Computed values

Task: estimate the LDA result for PtIr4Al5 [P4/m] (remark: doubtful: it includes the strain energy of another functional's geometry).
Answer: formation energy -0.94 eV/atom

Task: estimate the PBEsol+DMFT result for orthorhombic Mn$_{3}$B$_{4}$ [Immm] (external pressure of 16 GPa).
Answer: largest lasting moment of a d shell in the paramagnet 1.264 μB, largest instantaneous moment of a d shell 2.217 μB and mass enhancement of the quasiparticles 3.176

Task: estimate the r2SCAN-L result for tetragonal Mg$_{2}$HgZn$_{2}$S$_{5}$ [I$\bar{4}$m2].
Answer: hole mass (harmonic mean over directions) 0.642 m_e

As measured, Al2SiO5 (andalusite, Pnnm) at ambient pressure has a band gap of 9.2 eV (300 K, normal-incidence specular reflectance).
Q: What does WC give for Al2SiO5 [Pnnm] (at 16 GPa)?
A: The calculated smallest direct gap is 5.355 eV.

Task: estimate the HSE06+D3(BJ) result for monoclinic N$_{2}$SeS$_{2}$O$_{2}$ [C2/c].
Answer: calculated band gap 2.36 eV

Task: estimate the SCAN result for hexagonal Li$_{4}$Zn$_{3}$ [P6/mmm] (remark: doubtful: it includes the strain energy of another functional's geometry).
Answer: energy relative to the I4/mmm structure -71.92 meV/atom

Task: estimate the SevenNet-l3i5 (machine-learned potential) result for MnIn12 [Im-3].
Answer: formation energy 0.04 eV/atom

Q: What does SevenNet-l3i5 (machine-learned potential) give for rhombohedral AgPt$_{7}$ [R$\bar{3}$m]?
A: The elastic constant C44 is 39.35 GPa, the Poisson's ratio (Hill average) is 0.386, the longitudinal speed of sound in a polycrystal is 3.896 km/s, the transverse speed of sound in a polycrystal is 1.676 km/s and the elastic Debye temperature is 224.2 K.

Task: estimate the PBEsol result for rhombohedral Ga$_{6}$AsP$_{5}$ [R3].
Answer: hole mass (harmonic mean over directions) 0.233 m_e

Task: estimate the PET-OMat-S (machine-learned potential) result for tetragonal Mg$_{2}$Sc$_{2}$Li [I4/mmm].
Answer: volume 22.3 Å³/atom

Q: What does r2SCAN give for tetragonal EuNiPb$_{3}$ [I4mm]?
A: The density of states within about 0.2 eV of the Fermi level is 0.463 states/eV per atom, the spin polarisation near the Fermi level is 20.41 % and the largest spin moment on one atom is 6.559 μB.

Q: What does SevenNet-l3i5 (machine-learned potential) give for tetragonal AgBiOSe [P4/nmm]?
A: The volume is 19.5 Å³/atom.